Simulation summary

Within r²SCAN+rVV10, manganese tantalum selenide (MnTa$_{2}$Se$_{5}$) in Cmcm, #63 is found to have a D(E$_{F}$) with spin-orbit interaction of 0.27 per eV per atom.
Within r²SCAN, Pd$_{3}$GaSn intermetallic in P2$_{1}$/m, #11 is found to have a D(E$_{F}$) with spin-orbit interaction of 0.29 per eV per atom.
Within r²SCAN, Sr2CaSn2 in C2/m is found to have a D(E$_{F}$) with spin-orbit interaction of 0.22 per eV per atom.
calcium rhodium iridium boride (Ca$_{2}$Rh$_{3}$Ir$_{3}$B$_{4}$) in P2/m, #10 was studied in r²SCAN, where its D(E$_{F}$) with spin-orbit interaction equals 0.17 per eV per atom and its cohesion energy calculated with SO coupling equals 5.98 eV per atom.
Ce2Ir3Ge5 in Ibam was studied in r²SCAN, where its D(E$_{F}$) with spin-orbit interaction equals 0.63 per eV per atom.
Within r²SCAN, TiIr2Cu in P4/mmm is found to have a D(E$_{F}$) with spin-orbit interaction of 0.84 per eV per atom and a cohesion energy calculated with SO coupling of 5.89 eV per atom.
Sc$_{6}$IrPt$_{5}$ intermetallic in Cmmm, #65 was studied in r²SCAN, where its D(E$_{F}$) with spin-orbit interaction equals 0.52 per eV per atom and its cohesion energy calculated with SO coupling equals 5.92 eV per atom.
Within r²SCAN, BaPd$_{5}$Au$_{7}$ intermetallic in Imm2, #44 is found to have a D(E$_{F}$) with spin-orbit interaction of 0.42 per eV per atom.
Within r²SCAN, Mg$_{8}$Ni$_{2}$Pt intermetallic in C2/m, #12 is found to have a D(E$_{F}$) with spin-orbit interaction of 0.38 per eV per atom and a cohesion energy calculated with SO coupling of 2.76 eV per atom.
RuAuZn2 in P4/mmm was studied in r²SCAN, where its D(E$_{F}$) with spin-orbit interaction equals 0.36 per eV per atom.
Within r²SCAN, platinum antimonide (Pt$_{3}$Sb$_{2}$) in P-3m1, #164 is found to have a D(E$_{F}$) with spin-orbit interaction of 0.39 per eV per atom.
Within r²SCAN, HfZr$_{2}$Co intermetallic in Cmcm, #63 is found to have a D(E$_{F}$) with spin-orbit interaction of 0.79 per eV per atom and a cohesion energy calculated with SO coupling of 5.61 eV per atom.
radium silver americium selenide (RaAgAmSe$_{3}$) in Cmcm, #63 was studied in r²SCAN+rVV10, where its D(E$_{F}$) with spin-orbit interaction equals 0.58 per eV per atom.
NbVW4 in P4/mmm was studied in r²SCAN, where its D(E$_{F}$) with spin-orbit interaction equals 0.44 per eV per atom and its cohesion energy calculated with SO coupling equals 6.95 eV per atom.
NiIr in Pmma was studied in r²SCAN, where its D(E$_{F}$) with spin-orbit interaction equals 1.23 per eV per atom and its cohesion energy calculated with SO coupling equals 5.43 eV per atom.
Within r²SCAN, Sc$_{5}$ZrIr$_{6}$ intermetallic in Immm, #71 is found to have a D(E$_{F}$) with spin-orbit interaction of 0.55 per eV per atom and a cohesion energy calculated with SO coupling of 6.39 eV per atom.
Ni$_{4}$PtAl intermetallic in C2/m, #12 was studied in r²SCAN, where its D(E$_{F}$) with spin-orbit interaction equals 0.90 per eV per atom and its cohesion energy calculated with SO coupling equals 4.83 eV per atom.
Within r²SCAN, scandium platinum tin silicide (Sc$_{2}$Pt$_{4}$SnSi) in Amm2, #38 is found to have a D(E$_{F}$) with spin-orbit interaction of 0.26 per eV per atom.
Sr$_{2}$Pt$_{3}$Zn$_{4}$In intermetallic in P-4m2, #115 was studied in r²SCAN, where its D(E$_{F}$) with spin-orbit interaction equals 0.39 per eV per atom.
Within r²SCAN, zirconium manganese antimonide (ZrMnSb$_{2}$) in P-3m1, #164 is found to have a D(E$_{F}$) with spin-orbit interaction of 0.36 per eV per atom.
Within r²SCAN, magnesium gold germanide (MgAu$_{2}$Ge) in P2$_{1}$/m, #11 is found to have a D(E$_{F}$) with spin-orbit interaction of 0.30 per eV per atom.
zirconium bismuth arsenide (Zr$_{2}$BiAs) in R-3m, #166 was studied in r²SCAN, where its D(E$_{F}$) with spin-orbit interaction equals 0.40 per eV per atom.
Sc3IrGa3 in C2/m was studied in r²SCAN, where its D(E$_{F}$) with spin-orbit interaction equals 0.54 per eV per atom.
Ti$_{5}$SiSb$_{2}$ in I4/mcm, #140 was studied in r²SCAN, where its D(E$_{F}$) with spin-orbit interaction equals 0.80 per eV per atom.